Computed values

formula	system	method	remark	overall reaction energy per atom removed [eV]
defective α-AlF3(01-12) surface with one AlF3 added as an ad-unit	reaction Al* + 3 F* + 3 HI(g) → AlI3(g) + 3 HF(g) at the added Al atom (originally bonded to 5 F), surface area of 1.92 nm² per cell	r²SCAN+rVV10	this method missed its lab check on which materials etch	4.47